Calculated properties

DFT-PBEsol gives GaSc$_{2}$N$_{3}$ [P-3m1, No. 164] a cell volume per atom of 10.6 A^3/atom.

DFT-PBEsol predicts that Al$_{3}$NP$_{2}$ [P3m1, No. 156] has a cell volume per atom of 16.8 A^3/atom.